According to DFT-PBEsol, a 2D form of MoSSe [P6_3mc] (5-layer) (remark: doubtful: the k-points may have missed a band edge, or a crossing of bands) has an electron affinity of 3.63 eV.
As measured, SnTe (Fm-3m) has an electron affinity of 4.2 eV (8e+20 carriers per cm³, from Al-Al2O3-SnTe junction, tunnelling). According to DFT-HSE06, the (001) surface of rock-salt SnTe [Fm-3m] (15.7 Å film) has an electron affinity of 3.75 eV.
At the DFT-PBEsol level, a film with its surfaces parallel to the (010) planes of ordered Sr0.5Ca0.5H2 (thickness ≈ 14 Å, indices referred to the ordered cell, F substituted for the outermost H) shows an electron affinity of 1.06 eV.
At the HSE06@PBE level, a film with its surfaces parallel to the (10-10) planes of GaN (thickness of about 14 Å, with substitution of the outermost Ga by In) shows an electron affinity of 3.98 eV.
According to DFT-HSE06, the (0001) face of ordered Si0.5Sn0.5 [P-6m2] (H-terminated 21.1 Å slab) has an electron affinity of 3.97 eV.
At the DFT-PBE level, a neutral Se vacancy (next to 1 Bi and 5 Sb) in a sheet of BiSb3Se2Te4 (20-atom cell) shows an electron affinity of 4.11 eV.
According to DFT-r2SCAN, a 2D form of W3SeS5 (remark: doubtful) has an electron affinity of 4.05 eV.
At the PBE+D3(BJ) level, a sheet of GaS [R-3m] (1 layer) shows an electron affinity of 3.84 eV.
Experiment gives Si3N4 (amorphous) an electron affinity of 2.1 eV. At the DFT-HSE06 level, the (0001) face of β-Si3N4 (7.3 Å thick film) shows an electron affinity of 3.35 eV.
According to DFT-PBEsol, a (11-20) film of MgZnO2 (about 8 Å thick ({110} on the underlying cubic axes), with Sn for the outermost Zn) has an electron affinity of 2.70 eV.
Experiment gives SiO2 (phase not stated) an electron affinity of 0.9 eV. According to DFT-PBE, the (0001) surface of α-quartz SiO2 [P3121] (9.1 Å film) has an electron affinity of 4.86 eV.
At the HSE06@PBE level, a 2D form of Hf2ZrSe4S2 shows an electron affinity of 4.67 eV.